First-principles data

Compound; Space group; Case; Theory; Remark; Result
oxidative attack of H2O2 on the Si–Ge bond of the Si(OH)3–Ge(SiH3)3 cluster model of SiGe in water; -; 3 further explicit waters, etchant at 1 mol/L, an alternative to the lowest path found, multistep oxidation; ωB97M-V/SMD//B3LYP-D4; "this method missed its lab check; ωB97M-V's barriers for Ge and SiGe are far above those from measured etch rates"; Gibbs energy barrier at 25 °C (largest rise from the reactants or any minimum reached first) 100.1 kJ/mol
the reaction MoO2* → MoO* + O* on Si-terminated Mo3Si(110) precovered with 11.8 O per nm²; -; 1.35 nm² cell; harmonic transition-state theory on RPBE//rev-vdW-DF2; "the surface itself rearranges; the layer rearranges into a higher form than its reference, and a lower one may exist; the layer has a lower arrangement that the search missed"; "log10 of the forward rate constant in s⁻¹ (200 °C) -3.1; log10 of the forward rate constant in s⁻¹ (300 °C) -0.3; log10 of the forward rate constant in s⁻¹ (400 °C) 1.6"
amorphous indium gallium zinc oxide (In:Ga:Zn = 4:2:3 in atomic ratio) with interstitial oxygen; -; at a site where it rests at charge 0 as a peroxide ion, with O bonded to Zn at 1.91 Å, In at 2.18 Å, and O bonded to In at 2.22 Å, In at 2.28 Å, In at 2.31 Å; HSE06; "a learned potential made the glass; not checked against measurements, and a related check on crystals missed; a single hole may be bound too weakly; one site in one model; a lower form of another sort isn't counted"; effective correlation energy U -0.66 eV
isolated Ti adatom on a freestanding 2H-phase WS2 monolayer biaxially stretched by 2%; -; -; rev-vdW-DF2; -; most stable charge with Fermi level in mid gap 0.00 e
reaction HfCpCl3* + SiCl3* → HfCpCl2* + SiCl4* on Si-terminated HfSi(210) (axes b < c < a); -; -; r2SCAN+rVV10//rev-vdW-DF2; "the same calculation in rev-vdW-DF2 missed its lab check; the top lies below the separated reactants or products"; activation barrier from the separately adsorbed reactants 1.43 eV
α-cristobalite SiO2(101) with 4.9 single silanols per nm²; -; etch step (*NH)SiF2(CH3) + H2O(g) → *NH2 + SiF2(CH3)(OH)(g) (H2O breaking the last Si-N back bond), 1.63 nm² cell; r2SCAN+rVV10; -; "zero-point correction to the activation barrier (from the adsorbed state) -0.11 eV; zero-point correction to the transition-state energy (relative to the separated reactants) 0.01 eV; zero-point correction to the adsorption energy before reaction 0.12 eV; zero-point correction to the reaction energy (from the separated reactants to the separated products) 0.06 eV"
clean 4H-SiC (11-20); -; "C atom (in CH3; bonded to 3 H, and to Si of the surface) of reacted SiMe3(NMe2) (split into C4H12NSi (on C and Si) and CH3 (on Si)), coverage 0.93 per nm²"; HSE06 ΔSCF on r2SCAN+rVV10 geometries; "not checked against measurements; other products may be lower"; core-level C 1s binding-energy shift (relative to C bonded to 3 H and Si in gaseous SiMe3(NMe2)) -0.90 eV
cubic gallium monoarsenide; -; Ti interstitial, charge +2, spin 1, about C3v symmetry, nucleus: As with 4 Ga at 2.38 to 2.47 Å, 5.05 Å from the atom with the most spin, mean of 3 alike; DD-PBE0 on HSE06 geometries; -; "quadrupole coupling eQVzz/h of ⁷⁵As 51.4 MHz; net spin on the atom (in its Voronoi cell) -0.001 electrons"
rhombohedral perovskite lanthanum aluminium oxide; -; Ni at the Al position, in its lowest form at each charge; r2SCAN; "rough, as the host's stress is far from linear; not checked against measurements"; "pressure coefficient of the transition level's height above the valence band (+1/0) 18 meV/GPa; pressure coefficient of the transition level's depth below the conduction band (+1/0) -24 meV/GPa"
InSb (F-43m) with Sn on 1.56% of the In sites (2.3×10²⁰ cm⁻³); -; periodic array of neutral dopants, at the undoped r2SCAN+rVV10 lattice, no spin-orbit coupling; TASK on r2SCAN geometries; "the same calculation in HSE06 missed its lab check; the sampled k-points may miss some valleys"; "Fermi level above the valence band edge 1.275 eV; rise of the absorption edge 0.935 eV; optical effective mass of the electrons 0.175 m_e; unscreened plasma energy 1.33 eV"
beryllium selenide; F-43m; in shear on (111) along [1-10], other stresses relaxed; r2SCAN; -; "strain energy (at 21% shear strain) 103.2 meV/atom; strain energy (at 24.5% shear strain) 136.5 meV/atom; strain energy (at 28% shear strain) 172.9 meV/atom; strain energy (at 31.5% shear strain) 211.5 meV/atom; strain energy (at 35% shear strain) 251.5 meV/atom; strain energy (at 36.8% shear strain) 272.4 meV/atom"
gas-phase ion-pair formation e⁻ + Fe(C4H6)(CO) → Fe(CO)⁻ + 1,3-C4H6⁺ + e⁻; -; ligand: butadiene; CCSD(T)//ωB97X-D3(BJ); "not checked against measurements; some of this molecule's thresholds have a large triples correction"; thermochemical threshold energy at 0 K 10.45 eV